First-principles data

inverse Heusler Fe2CoSi (No. 216) | HSEsol | V/N 10.8 Å^3/atom